DFT results

r²SCAN run on IrO3 (space group No. 182), (10-10) facet, terminated by half a layer of O, with IrO2 beneath finished: mean of the two principal surface stresses (tension positive) = -0.7 N/m
r2SCAN with HSE06 band edges run on NbLaO4 (space group No. 88), substitutional fluorine impurity at the oxygen site (FO), in the growth limit that most favours this defect finished: formation energy ΔEf with the Fermi level at the center of the bandgap = -0.08 eV
PBE0 run on Si2N2O (space group Cmc21), B on Si's site next to P on Si's site finished: trap level Et − Ev (+1/0) = 0.64 eV, trap level Et − Ev (0/−2) = 5.67 eV
r²SCAN run on (Gd0.75Ho0.25)2Ti2O7 (space group No. 227), substitutionally disordered alloy (remark: The cell didn't keep the structure that is given, since the atoms of one kind of site moved 0.09 Å together, so its values are those of a distorted form) finished: mean abs. μ_spin in Gd spheres (excl. Ho 4f moments) = 6.82 μB
HSE06 run on wurtzite GaN (space group No. 186), defect pair of a substitutional lithium impurity at the gallium site and a substitutional iron impurity at the gallium site (LiGa–FeGa) (remark: shallow levels aren't counted) finished: highest thermodynamically stable charge state = 1 e, minimum stable charge = -2 e
r2SCAN with HSE06 band edges run on wurtzite GaAs, missing gallium atom (VGa) (remark: further charges may be stable) finished: number of unpaired spins in charge state +1 = 0.00, number of unpaired spins in charge state -2 = 1, number of unpaired spins in charge state -3 = 0.00
r2SCAN+rVV10 with HSE06 band edges run on GaSe (space group C2/m), O on Se's site, site 4i at 0.34 0 0.32 finished: trap level Et − Ev (0/−2) = 2.14 eV, trap depth Ec − Et (0/−2) = 0.02 eV
HSE06 run on La3GaO6 (space group Cmc21), La vacancy, site 8b at 0.19 0.39 0.04 finished: trap level Et − Ev (+3/+2) = 0.37 eV, trap depth Ec − Et (+3/+2) = 5.11 eV, trap level Et − Ev (+2/+1) = 0.66 eV, trap depth Ec − Et (+2/+1) = 4.82 eV, trap level Et − Ev (+1/0) = 1.21 eV, trap depth Ec − Et (+1/0) = 4.27 eV
r2SCAN with HSE06 band edges run on cristobalite-like BPO4, interstitial hydrogen atom (H(i)) finished: trap level Et − Ev (+1/−1) = 5.39 eV, trap depth Ec − Et (+1/−1) = 4.12 eV
r²SCAN run on geikielite (MgTiO3) (space group R-3), (0001) surface, ending in Mg over 3 O finished: γ_surf = 1.21 J/m^2
r2SCAN with HSE06 band edges run on chalcopyrite AlGaP2, missing aluminum atom (VAl) (remark: further charges may be stable) finished: number of unpaired spins in charge state +3 = 0.00, number of unpaired spins in charge state +1 = 0.00, number of unpaired spins in charge state -1 = 2, number of unpaired spins in charge state -2 = 1, number of unpaired spins in charge state -3 = 0.00
r2SCAN+rVV10 with HSE06 band edges run on Ag2CaSiSe4 (space group No. 23), antisite silicon on the selenium sublattice (SiSe) (remark: further charges may be stable) finished: number of unpaired spins in charge state -1 = 1, number of unpaired spins in charge state -2 = 0.00